Relaxed structures from a DFT study of Ru on Mg's site in MgZnO2 (Pmc21)

They can include metastable forms and reference structures, such as a clean host or a free molecule. Learned potentials proposed many of the starting structures, and made any amorphous part.

A periodic cell (Mg15O32RuZn16, charge +4, atomic moments summing to 1.9 μB), relaxed in r2SCAN with forces of up to 0.21 eV/Å left:
64
Lattice="-6.5291 5.614 5.1527 -6.5291 5.614 -5.1527 -6.5291 -5.614 5.1527" pbc="T T T"
Mg -9.792 4.652 -2.553
Mg -6.526 4.537 -2.492
O -8.175 3.743 -1.962
O -4.877 3.743 -1.963
O -9.806 6.519 -1.931
Zn -11.427 3.92 -0.057
Zn -11.218 9.228 -0.065
Mg -9.695 0.913 -0.03
Mg -3.355 0.913 -0.031
Mg -6.524 0.985 0.026
Zn -8.149 3.742 0.029
Zn -4.903 3.743 0.029
Mg -13.055 6.582 0.042
Mg -9.792 6.538 0.055
Ru -13.05 0.93 0.345
O -11.488 1.829 0.56
O -8.167 1.879 0.624
O -4.882 1.879 0.623
O -13.054 4.679 0.643
O -9.798 4.66 0.618
O -6.526 4.75 0.609
O -11.417 7.469 0.637
O -13.053 10.368 0.572
Mg -9.788 -0.958 2.604
Mg -6.527 -0.93 2.565
Zn -8.126 1.851 2.597
Zn -4.925 1.852 2.595
Mg -6.523 4.62 2.59
Mg -13.053 4.678 2.625
Mg -9.79 4.653 2.576
Zn -14.682 7.472 2.623
Zn -11.429 7.472 2.624
O -13.061 0.921 2.682
Zn -14.808 1.924 2.756
Zn -11.309 1.923 2.755
O -8.137 -1.883 3.167
O -4.915 -1.881 3.168
O -9.776 0.909 3.223
O -6.525 0.911 3.229
O -14.689 3.758 3.193
O -11.42 3.757 3.197
O -8.154 3.757 3.178
O -4.894 3.755 3.18
O -16.351 6.523 3.18
O -13.055 6.544 3.208
O -9.756 6.525 3.178
Zn -8.15 -1.704 5.098
Mg -13.052 0.961 5.107
Zn -8.364 3.612 5.087
Mg -9.791 0.923 5.209
Zn -14.66 3.777 5.195
Zn -11.449 3.77 5.198
O -8.086 -3.786 5.702
O -14.658 1.852 5.731
O -11.452 1.851 5.742
O -9.779 -0.957 5.768
O -8.165 1.854 5.79
O -16.325 4.704 5.786
O -13.054 4.722 5.762
O -9.784 4.703 5.783
Mg -9.791 -0.962 7.726
Zn -14.77 1.92 7.695
Zn -11.349 1.913 7.709
O -13.046 0.908 8.754

A periodic cell (Mg15O32RuZn16, charge +4, atomic moments summing to 1.9 μB), relaxed in r2SCAN with forces of up to 0.36 eV/Å left:
64
Lattice="-6.5291 5.614 5.1527 -6.5291 5.614 -5.1527 -6.5291 -5.614 5.1527" pbc="T T T"
Mg -6.542 4.551 -2.464
O -8.197 3.736 -1.978
O -4.887 3.734 -1.98
O -9.829 6.519 -1.951
Zn -11.443 3.914 -0.064
Zn -11.249 9.228 -0.077
Mg -9.711 0.905 -0.039
Mg -3.372 0.908 -0.034
Mg -6.545 0.982 0.015
Zn -8.168 3.74 0.011
Zn -4.912 3.733 0.011
Mg -9.809 6.535 0.034
Mg -13.072 6.572 0.031
Ru -13.08 0.918 0.293
O -11.519 1.812 0.559
O -8.188 1.879 0.61
O -4.902 1.873 0.613
O -13.073 4.669 0.631
O -9.815 4.658 0.606
O -6.538 4.744 0.577
O -11.435 7.464 0.62
O -13.072 10.37 0.585
Mg -9.805 -0.958 2.585
Mg -3.285 -0.965 2.59
Mg -6.545 -0.938 2.556
Zn -4.953 1.848 2.587
Zn -8.148 1.853 2.582
Mg -6.548 4.608 2.55
Mg -13.072 4.675 2.613
Mg -9.805 4.653 2.565
Zn -14.698 7.469 2.605
Zn -11.45 7.464 2.606
O -13.07 0.918 2.827
Zn -14.811 1.913 2.758
Zn -11.335 1.922 2.756
O -8.158 -1.889 3.161
O -4.935 -1.893 3.161
O -9.793 0.908 3.205
O -6.552 0.905 3.218
O -14.708 3.755 3.179
O -11.435 3.761 3.184
O -8.171 3.757 3.171
O -4.923 3.756 3.165
O -16.372 6.522 3.171
O -13.075 6.542 3.198
O -9.777 6.523 3.175
Mg -13.074 0.958 5.049
Zn -8.169 -1.705 5.089
Zn -8.373 3.612 5.081
Mg -9.812 0.923 5.19
Zn -14.678 3.768 5.18
Zn -11.469 3.771 5.186
O -8.097 -3.798 5.714
O -14.677 1.847 5.719
O -11.473 1.848 5.724
O -9.796 -0.956 5.758
O -8.182 1.846 5.773
O -16.346 4.695 5.769
O -13.075 4.718 5.753
O -9.802 4.698 5.773
Mg -9.811 -0.966 7.719
Zn -14.806 1.92 7.67
Zn -11.352 1.915 7.675
O -13.074 0.896 8.737

A periodic cell (Mg15O32RuZn16, charge +3, atomic moments summing to 0.9 μB), relaxed in r2SCAN with forces of up to 0.18 eV/Å left:
64
Lattice="-6.5291 5.614 5.1527 -6.5291 5.614 -5.1527 -6.5291 -5.614 5.1527" pbc="T T T"
Mg -9.81 4.627 -2.56
Mg -6.537 4.526 -2.514
O -8.186 3.726 -1.972
O -4.889 3.727 -1.965
O -9.83 6.499 -1.941
Zn -11.443 3.841 -0.056
Zn -11.27 9.245 -0.076
Mg -9.749 0.903 -0.048
Mg -3.375 0.901 -0.047
Mg -6.556 0.962 0.01
Zn -8.168 3.729 0.019
Zn -4.924 3.725 0.026
Mg -9.809 6.525 0.048
Mg -13.068 6.56 0.032
Ru -13.127 0.919 0.347
O -11.491 1.803 0.572
O -8.198 1.857 0.605
O -4.912 1.853 0.609
O -9.822 4.644 0.612
O -13.061 4.661 0.635
O -6.545 4.734 0.6
O -11.433 7.463 0.614
O -13.019 10.324 0.574
Mg -9.803 -0.972 2.592
Mg -6.537 -0.954 2.559
Zn -8.152 1.84 2.584
Zn -4.95 1.832 2.588
Mg -9.805 4.636 2.574
Mg -6.542 4.637 2.593
Mg -13.065 4.654 2.617
Zn -14.708 7.453 2.607
Zn -11.442 7.46 2.602
Zn -14.817 1.9 2.747
Zn -11.329 1.9 2.669
O -13.086 0.894 2.79
O -8.154 -1.898 3.153
O -4.926 -1.898 3.158
O -9.794 0.894 3.221
O -6.55 0.889 3.218
O -14.705 3.742 3.192
O -11.431 3.736 3.196
O -8.168 3.74 3.165
O -4.909 3.736 3.151
O -16.361 6.503 3.159
O -13.069 6.527 3.193
O -9.777 6.512 3.163
Zn -8.163 -1.713 5.086
Mg -13.067 0.942 5.057
Zn -8.327 3.626 5.086
Mg -9.815 0.926 5.205
Zn -11.457 3.732 5.195
Zn -14.679 3.752 5.2
O -8.146 -3.765 5.702
O -14.67 1.829 5.728
O -9.798 -0.962 5.756
O -11.479 1.827 5.752
O -8.174 1.846 5.77
O -16.338 4.686 5.773
O -13.063 4.702 5.754
O -9.789 4.691 5.772
Mg -9.802 -0.977 7.717
Zn -14.724 1.869 7.712
Zn -11.432 1.855 7.744
O -13.072 0.895 8.672

A periodic cell (Mg15O32RuZn16, charge -1, atomic moments summing to 2.9 μB), relaxed in r2SCAN:
64
Lattice="-6.5291 5.614 5.1527 -6.5291 5.614 -5.1527 -6.5291 -5.614 5.1527" pbc="T T T"
Mg -9.777 4.689 -2.587
Mg -6.52 4.728 -2.406
O -8.171 3.758 -1.983
O -4.865 3.757 -1.966
O -9.781 6.551 -1.973
Mg -9.845 0.972 0.009
Mg -6.561 0.977 -0.018
Mg -3.312 0.97 -0.037
Zn -11.454 3.73 0.018
Zn -8.186 3.731 0.004
Zn -4.874 3.748 0.014
Mg -9.786 6.556 -0.005
Zn -11.313 9.325 -0.029
Ru -13.473 0.784 0.418
O -8.194 1.849 0.584
O -11.446 1.882 0.631
O -4.93 1.857 0.579
O -6.538 4.588 0.597
O -9.801 4.692 0.602
O -13.048 4.769 0.593
O -11.406 7.463 0.573
O -12.922 10.113 0.737
Mg -9.799 -0.93 2.553
Mg -6.509 -0.936 2.55
Zn -11.5 1.857 2.624
Zn -8.169 1.871 2.564
Zn -4.873 1.87 2.556
Mg -6.525 4.634 2.578
Mg -16.301 4.673 2.562
Mg -13.06 4.681 2.558
Mg -9.788 4.666 2.567
Zn -14.698 7.506 2.554
Zn -11.45 7.513 2.555
Zn -14.582 1.801 2.661
O -8.154 -1.804 3.132
O -14.674 3.745 3.141
O -11.431 3.781 3.135
O -4.882 -1.815 3.183
O -9.795 0.934 3.157
O -6.521 0.937 3.161
O -8.164 3.747 3.172
O -4.87 3.755 3.151
O -16.3 6.539 3.197
O -9.833 6.541 3.156
O -13.072 6.552 3.167
O -12.991 0.935 3.521
Zn -8.167 -1.674 5.096
Mg -9.794 1.024 5.118
Mg -6.519 1.013 5.128
Zn -14.675 3.753 5.131
Zn -11.441 3.777 5.117
Zn -8.161 3.815 5.16
Mg -13.038 0.973 5.532
O -8.378 -3.486 5.71
O -14.769 1.921 5.748
O -8.151 1.906 5.717
O -16.294 4.723 5.744
O -13.059 4.729 5.738
O -9.82 -0.826 5.753
O -11.335 1.962 5.753
O -9.82 4.727 5.752
O -13.035 0.94 7.738
Zn -14.715 1.895 7.778
Zn -11.376 1.916 7.76

A periodic cell (Mg15O32RuZn16, charge -1, atomic moments summing to 2.9 μB), relaxed in r2SCAN with forces of up to 0.27 eV/Å left:
64
Lattice="-6.5291 5.614 5.1527 -6.5291 5.614 -5.1527 -6.5291 -5.614 5.1527" pbc="T T T"
Mg -6.511 4.687 -2.606
O -8.138 3.731 -2.05
O -4.893 3.731 -2.038
O -9.745 6.49 -1.94
Mg -3.188 0.903 -0.107
Zn -8.167 3.673 -0.068
Zn -4.836 3.678 -0.059
Zn -11.417 9.354 -0.055
Mg -9.791 0.917 -0.032
Mg -6.491 0.911 -0.039
Zn -11.429 3.676 -0.015
Mg -9.779 6.533 0.026
O -8.129 1.797 0.54
O -4.837 1.794 0.531
O -6.506 4.554 0.521
O -11.423 7.459 0.522
O -11.327 1.868 0.636
O -9.767 4.649 0.554
O -13.041 4.701 0.565
O -13.02 10.254 0.586
Mg -9.809 -0.972 2.516
Mg -6.51 -0.997 2.542
Mg -3.23 -0.958 2.547
Zn -8.167 1.79 2.519
Zn -4.817 1.779 2.517
Mg -6.489 4.436 2.471
Mg -13.047 4.635 2.539
Mg -9.794 4.587 2.517
Zn -14.659 7.471 2.508
Zn -11.497 7.477 2.501
Zn -11.455 1.817 2.564
Zn -14.623 1.838 2.691
O -4.86 -1.862 3.134
O -8.178 -1.83 3.116
O -6.495 0.883 3.111
O -4.836 3.644 3.112
O -11.431 3.718 3.131
O -8.162 3.668 3.104
O -13.075 6.499 3.149
O -9.941 6.459 3.073
O -9.785 0.871 3.151
O -14.665 3.743 3.179
O -16.246 6.497 3.151
O -13.03 0.881 3.31
Ru -6.839 -4.545 4.642
Zn -8.129 -1.88 5.105
Mg -9.755 0.927 5.103
Mg -6.511 0.945 5.078
Zn -11.394 3.724 5.102
Zn -8.126 3.778 5.102
Zn -14.66 3.706 5.165
Mg -13.011 0.884 5.309
O -9.771 -0.939 5.729
O -11.35 1.859 5.692
O -8.134 1.853 5.675
O -16.302 4.657 5.709
O -13.025 4.661 5.732
O -9.781 4.673 5.733
O -14.678 1.827 5.789
O -8.225 -3.696 5.893
Mg -9.771 -0.991 7.704
Zn -11.268 1.905 7.671
Zn -14.775 1.821 7.782
O -12.774 0.702 7.93

A periodic cell (Mg15O32RuZn16, atomic moments summing to 3.7 μB), relaxed in r2SCAN with forces of up to 0.31 eV/Å left:
64
Lattice="-6.5291 5.614 5.1527 -6.5291 5.614 -5.1527 -6.5291 -5.614 5.1527" pbc="T T T"
Mg -9.775 4.688 -2.57
Mg -6.515 4.657 -2.396
O -8.181 3.744 -1.96
O -4.852 3.738 -1.957
O -9.77 6.558 -1.979
Mg -9.798 0.963 0.012
Mg -6.518 0.964 0.01
Mg -3.235 0.962 0.011
Zn -8.189 3.73 0.016
Zn -4.849 3.727 0.02
Zn -11.43 3.768 0.016
Mg -13.045 6.593 0
Mg -9.78 6.573 -0.015
Zn -11.375 9.338 0.007
O -6.519 4.677 0.538
O -11.384 1.917 0.62
O -8.153 1.858 0.602
O -4.881 1.855 0.603
O -13.046 4.735 0.609
O -9.783 4.716 0.617
O -11.404 7.468 0.592
O -13.042 10.106 0.811
Mg -6.517 4.635 2.495
Mg -9.787 -0.93 2.585
Mg -6.518 -0.934 2.583
Zn -14.639 1.888 2.589
Zn -11.446 1.886 2.588
Zn -8.16 1.873 2.584
Zn -4.881 1.875 2.584
Mg -16.311 4.676 2.583
Mg -13.045 4.682 2.575
Mg -9.781 4.673 2.582
Zn -14.675 7.489 2.58
Zn -11.421 7.483 2.581
O -8.153 -1.825 3.179
O -4.88 -1.822 3.175
O -9.792 0.938 3.176
O -6.519 0.94 3.183
O -14.676 3.781 3.164
O -11.414 3.779 3.165
O -8.137 3.769 3.17
O -4.896 3.772 3.17
O -16.31 6.545 3.191
O -13.049 6.548 3.192
O -9.783 6.542 3.19
O -13.043 0.936 3.252
Ru -6.517 -4.973 4.909
Mg -9.784 0.959 5.14
Zn -14.673 3.775 5.141
Zn -11.418 3.77 5.143
Zn -8.135 -1.845 5.175
Mg -13.046 0.986 5.224
Zn -8.181 3.724 5.162
O -14.705 1.897 5.721
O -11.388 1.894 5.723
O -8.159 1.852 5.745
O -8.18 -3.697 5.774
O -9.783 -0.898 5.77
O -16.309 4.705 5.766
O -13.044 4.708 5.766
O -9.781 4.703 5.764
Zn -14.767 1.947 7.693
Zn -11.328 1.947 7.694
O -13.047 0.995 8.015

A periodic cell (Mg15O32RuZn16, charge +4, atomic moments summing to 1.9 μB), relaxed in r2SCAN with forces of up to 0.16 eV/Å left:
64
Lattice="-6.5291 5.614 5.1527 -6.5291 5.614 -5.1527 -6.5291 -5.614 5.1527" pbc="T T T"
Mg -6.538 4.541 -2.497
O -8.191 3.739 -1.988
O -4.887 3.737 -1.987
O -9.82 6.518 -1.959
Mg -9.709 0.905 -0.054
Mg -3.369 0.907 -0.054
Zn -11.44 3.91 -0.072
Zn -11.242 9.221 -0.089
Mg -6.54 0.978 0
Zn -8.164 3.738 0.003
Zn -4.908 3.735 0.003
Mg -9.803 6.533 0.026
Mg -13.069 6.575 0.015
Ru -13.069 0.918 0.314
O -11.506 1.816 0.54
O -8.182 1.874 0.595
O -4.897 1.872 0.596
O -13.066 4.673 0.623
O -9.812 4.656 0.597
O -6.536 4.744 0.573
O -11.43 7.46 0.607
O -13.07 10.362 0.562
Mg -6.54 -0.936 2.544
Mg -9.801 -0.964 2.575
Mg -3.279 -0.964 2.577
Zn -4.943 1.845 2.568
Zn -8.143 1.85 2.568
Mg -6.539 4.609 2.552
Mg -13.069 4.677 2.604
Mg -9.803 4.652 2.555
Zn -14.693 7.472 2.59
Zn -11.441 7.47 2.592
O -13.064 0.919 2.719
Zn -14.811 1.917 2.734
Zn -11.322 1.926 2.731
O -8.151 -1.886 3.15
O -4.929 -1.886 3.151
O -9.791 0.905 3.193
O -6.544 0.907 3.202
O -14.703 3.754 3.173
O -11.433 3.76 3.177
O -8.168 3.754 3.153
O -4.912 3.75 3.154
O -16.364 6.522 3.155
O -13.068 6.545 3.182
O -9.769 6.524 3.155
Zn -8.163 -1.701 5.08
Mg -13.066 0.956 5.061
Zn -8.372 3.611 5.061
Mg -9.805 0.919 5.179
Zn -14.676 3.765 5.174
Zn -11.461 3.771 5.18
O -8.101 -3.797 5.693
O -14.669 1.842 5.711
O -11.466 1.846 5.714
O -13.071 4.715 5.74
O -9.792 -0.958 5.75
O -8.18 1.849 5.758
O -16.343 4.694 5.758
O -9.795 4.699 5.76
Mg -9.805 -0.965 7.709
Zn -14.782 1.918 7.672
Zn -11.352 1.917 7.675
O -13.069 0.897 8.736

A periodic cell (Mg15O32RuZn16, charge -1, atomic moments summing to 2.9 μB), relaxed in r2SCAN with forces of up to 0.13 eV/Å left:
64
Lattice="-6.5291 5.614 5.1527 -6.5291 5.614 -5.1527 -6.5291 -5.614 5.1527" pbc="T T T"
Mg -6.525 4.635 -2.495
O -8.18 3.741 -1.971
O -4.874 3.736 -1.96
O -9.779 6.529 -1.981
Zn -11.278 9.286 -0.065
Mg -3.225 0.904 -0.008
Mg -9.821 0.97 -0.013
Mg -6.523 0.956 -0.027
Zn -8.184 3.717 0.018
Zn -4.867 3.726 0.019
Zn -11.446 3.766 0.006
Mg -9.767 6.546 -0.01
O -8.156 1.833 0.57
O -4.881 1.833 0.564
O -11.356 1.95 0.607
O -6.53 4.646 0.6
O -9.781 4.704 0.604
O -13.057 4.785 0.588
O -11.383 7.438 0.572
O -12.913 9.978 0.701
Zn -11.474 1.848 2.539
Zn -4.879 1.842 2.542
Mg -13.069 4.674 2.55
Zn -14.706 7.492 2.546
Mg -3.272 -0.962 2.574
Mg -9.808 -0.949 2.562
Mg -6.526 -0.943 2.557
Zn -8.188 1.842 2.553
Zn -14.662 1.859 2.577
Mg -9.815 4.642 2.568
Mg -6.546 4.621 2.577
Zn -11.427 7.484 2.562
O -8.165 -1.841 3.125
O -11.46 3.749 3.15
O -8.188 3.713 3.134
O -4.876 3.734 3.119
O -4.91 -1.84 3.171
O -9.816 0.911 3.177
O -6.528 0.93 3.164
O -14.691 3.758 3.157
O -16.316 6.53 3.17
O -13.071 6.545 3.156
O -9.822 6.517 3.165
O -13.063 0.903 3.275
Zn -8.149 -1.729 5.097
Mg -9.823 1.004 5.141
Mg -6.537 1.036 5.136
Zn -14.681 3.744 5.147
Zn -11.497 3.708 5.13
Zn -8.237 3.841 5.138
Mg -13.068 0.933 5.242
Ru -6.897 -5.01 5.345
O -8.282 -3.535 5.748
O -9.807 -0.858 5.741
O -8.192 1.914 5.711
O -16.295 4.712 5.748
O -13.084 4.714 5.746
O -14.705 1.874 5.751
O -11.447 1.86 5.773
O -9.932 4.657 5.776
Mg -9.785 -0.943 7.699
Zn -14.705 1.857 7.764
Zn -11.444 1.874 7.789
O -13.068 0.892 8.212

A periodic cell (Mg15O32RuZn16, charge +3, atomic moments summing to 0.9 μB), relaxed in r2SCAN with forces of up to 0.47 eV/Å left:
64
Lattice="-6.5291 5.614 5.1527 -6.5291 5.614 -5.1527 -6.5291 -5.614 5.1527" pbc="T T T"
Mg -6.538 4.566 -2.539
O -8.18 3.743 -1.985
O -4.896 3.743 -1.983
O -9.824 6.515 -1.957
Mg -9.709 0.899 -0.063
Mg -3.373 0.896 -0.066
Zn -11.437 3.882 -0.069
Zn -11.309 9.272 -0.071
Mg -6.541 0.971 -0.006
Zn -8.155 3.744 0.007
Zn -4.919 3.738 0.01
Mg -9.806 6.549 0.03
Mg -13.068 6.569 0.01
Ru -13.076 0.996 0.307
O -11.451 1.807 0.55
O -8.179 1.869 0.59
O -4.901 1.865 0.59
O -13.07 4.665 0.618
O -9.813 4.664 0.592
O -6.536 4.742 0.601
O -11.438 7.475 0.598
O -13.067 10.354 0.565
Mg -6.538 -0.945 2.545
Mg -9.803 -0.967 2.578
Mg -3.277 -0.97 2.579
Zn -8.146 1.855 2.57
Zn -4.938 1.852 2.569
Mg -9.799 4.648 2.552
Mg -6.539 4.643 2.588
Mg -13.067 4.668 2.599
Zn -14.693 7.476 2.585
Zn -11.438 7.477 2.585
Zn -14.805 1.908 2.715
Zn -11.331 1.914 2.715
O -13.068 0.926 2.849
O -8.155 -1.887 3.147
O -4.924 -1.891 3.149
O -4.908 3.748 3.15
O -8.17 3.751 3.15
O -16.355 6.52 3.146
O -9.775 6.522 3.144
O -9.786 0.903 3.198
O -6.542 0.902 3.196
O -14.705 3.754 3.167
O -11.429 3.758 3.172
O -13.064 6.538 3.176
Mg -13.067 0.945 5.037
Zn -8.176 -1.724 5.081
Zn -8.3 3.653 5.08
Mg -9.803 0.936 5.184
Zn -11.452 3.747 5.175
Zn -14.681 3.752 5.17
O -8.162 -3.8 5.696
O -9.797 -0.948 5.747
O -14.665 1.839 5.717
O -11.472 1.837 5.725
O -13.066 4.707 5.737
O -8.168 1.859 5.752
O -16.339 4.69 5.758
O -9.794 4.689 5.759
Mg -9.807 -0.967 7.707
Zn -14.73 1.886 7.692
Zn -11.405 1.877 7.702
O -13.07 0.91 8.649

A periodic cell (Mg39O80RuZn40, atomic moments summing to 3.7 μB), relaxed in r2SCAN:
160
Lattice="13.0582 0 0 6.5291 5.614 -10.3053 6.5291 11.228 5.1527" pbc="T T T"
Mg 6.542 4.617 -7.658
Mg 9.799 4.657 -7.719
Mg 13.064 4.663 -7.726
Mg 16.332 4.661 -7.719
Zn 8.156 7.485 -7.721
Zn 11.415 7.484 -7.731
Zn 14.683 7.489 -7.727
Zn 17.94 7.499 -7.664
Mg 9.786 10.267 -7.732
Mg 13.054 10.269 -7.729
Mg 16.321 10.276 -7.733
Mg 19.588 10.283 -7.724
O 6.516 6.516 -7.114
O 9.788 6.527 -7.117
O 13.052 6.536 -7.127
O 16.312 6.531 -7.113
O 11.42 9.366 -7.14
O 14.691 9.37 -7.14
O 17.956 9.385 -7.124
O 21.211 9.37 -7.13
O 13.06 12.14 -7.121
O 16.33 12.145 -7.12
O 22.85 12.139 -7.12
O 19.592 12.153 -7.116
Zn 11.432 3.756 -5.156
Zn 14.697 3.751 -5.155
Mg 13.053 6.577 -5.158
Zn 14.787 14.898 -5.173
Zn 24.465 14.935 -5.159
Zn 4.889 3.736 -5.124
Zn 8.177 3.733 -5.122
Mg 6.529 6.561 -5.136
Mg 9.791 6.573 -5.149
Mg 16.316 6.57 -5.14
Zn 8.153 9.359 -5.142
Zn 11.42 9.359 -5.148
Zn 14.686 9.359 -5.148
Zn 17.958 9.36 -5.136
Mg 13.065 12.178 -5.148
Mg 16.347 12.154 -5.148
Mg 19.597 12.185 -5.144
Mg 22.848 12.17 -5.148
Zn 17.971 14.964 -5.141
Zn 21.224 14.969 -5.139
O 13.064 4.706 -4.558
O 8.156 7.474 -4.563
O 11.423 7.477 -4.565
O 14.685 7.477 -4.564
O 17.955 7.472 -4.567
O 14.719 13.038 -4.554
O 11.421 13.064 -4.556
O 17.964 13.083 -4.555
O 21.227 13.089 -4.553
O 6.533 4.687 -4.547
O 9.8 4.704 -4.544
O 16.324 4.702 -4.54
O 9.788 10.303 -4.543
O 13.054 10.306 -4.546
O 16.323 10.293 -4.539
O 19.586 10.315 -4.534
O 13.129 15.686 -4.476
O 16.343 15.92 -4.54
O 19.597 15.925 -4.546
O 22.866 15.931 -4.542
Zn 4.899 1.867 -2.564
Zn 8.159 1.87 -2.566
Zn 11.422 1.882 -2.578
Zn 14.698 1.876 -2.564
Mg 6.527 4.656 -2.572
Mg 9.789 4.672 -2.577
Mg 13.062 4.667 -2.588
Mg 16.322 4.663 -2.569
Zn 8.153 7.492 -2.576
Zn 11.423 7.491 -2.578
Zn 14.684 7.491 -2.577
Zn 17.949 7.488 -2.575
Mg 9.796 10.273 -2.572
Mg 13.06 10.274 -2.575
Mg 16.325 10.269 -2.569
Mg 19.588 10.281 -2.561
Zn 11.433 13.091 -2.566
Zn 14.706 13.088 -2.566
Zn 17.966 13.097 -2.559
Zn 21.227 13.098 -2.558
O 4.895 3.753 -1.988
O 8.163 3.756 -1.989
O 11.425 3.771 -1.999
O 14.688 3.764 -1.991
O 6.524 6.531 -1.979
O 9.789 6.544 -1.976
O 13.054 6.537 -1.973
O 16.317 6.538 -1.973
O 8.164 9.37 -1.99
O 11.429 9.37 -1.986
O 14.69 9.37 -1.982
O 17.957 9.366 -1.986
O 9.8 12.142 -1.968
O 13.067 12.144 -1.967
O 16.335 12.137 -1.965
O 19.596 12.15 -1.954
O 11.418 14.969 -1.963
O 14.716 14.963 -1.955
O 17.963 14.984 -1.991
O 21.226 14.988 -1.992
Mg 3.258 0.947 -0.008
Mg 6.51 0.955 0.004
Mg 9.743 0.959 -0.005
Zn 4.892 3.747 0.004
Zn 8.161 3.753 0.003
Zn 14.687 3.753 -0.005
Zn 11.414 3.86 -0.025
Mg 6.527 6.571 -0.005
Mg 9.786 6.602 -0.005
Mg 13.064 6.59 -0.002
Mg 16.322 6.577 0
Zn 8.166 9.367 -0.002
Zn 11.435 9.365 0.003
Zn 14.7 9.365 0.008
Zn 17.961 9.358 0.004
Mg 9.798 12.186 0.004
Mg 13.063 12.182 0.006
Mg 16.328 12.185 0.004
Mg 19.593 12.193 0.027
Ru 12.845 0.827 0.159
O 1.686 1.902 0.613
O 4.887 1.862 0.586
O 8.128 1.87 0.59
O 11.248 2.033 0.646
O 3.265 4.709 0.602
O 6.524 4.701 0.603
O 9.765 4.744 0.604
O 13.064 4.723 0.61
O 8.152 7.486 0.585
O 11.427 7.484 0.592
O 14.695 7.485 0.595
O 17.956 7.476 0.587
O 9.8 10.312 0.6
O 13.066 10.311 0.611
O 16.332 10.313 0.61
O 19.591 10.306 0.595
O 11.433 13.082 0.598
O 14.695 13.079 0.6
O 17.95 13.105 0.58
O 21.235 13.103 0.582
Zn 4.897 7.467 2.575
Zn 8.163 7.467 2.572
Zn 11.43 7.486 2.583
Zn 14.696 7.489 2.585
Mg 6.535 10.254 2.567
Mg 9.802 10.271 2.57
Mg 13.066 10.271 2.583
Mg 16.334 10.275 2.581
O 19.59 12.144 3.065
O 8.174 9.355 3.157
O 11.432 9.368 3.172
O 14.701 9.372 3.177
O 17.96 9.353 3.166
O 9.798 12.139 3.176
O 13.06 12.142 3.186
O 16.322 12.149 3.183
